Computed values

1. rhombohedral Pb2SSe (space group No. 166), (11-20)-oriented surface, 4.2 Å thick: LDA ionization potential 4.87 eV